Computed values

With PET-OMat-S (machine-learned potential), we obtain for AlN (aluminum nitride) (-2.25% axial strain along [11-20] at fixed cross-section) a strain energy per atom of 6.570 meV per atom and a σ (uniaxial, tension positive) of -8.907 GPa.
With SCAN, we obtain for ordered Ga0.5Al0.5N [P4/mmm] (biaxial ε∥ = +0.8%, (001) plane) a strain energy per atom of 1.542 meV per atom and an average in-plane stress (tensile positive) of 3.714 GPa.
With CHGNet 0.3.0 (machine-learned potential), we obtain for dolomite-type CaB2SnO6 (biaxial ε∥ = -1.5%, (10-10) plane) a strain energy per atom of 2.507 meV per atom and an average in-plane stress (tensile positive) of -2.373 GPa.
With rSCAN, we obtain for ordered Mg0.5Zn0.5O [P3m1] (+3% biaxial strain in (0001), no Poisson relaxation) a strain energy per atom of 19.93 meV per atom and an average in-plane stress (tensile positive) of 8.762 GPa.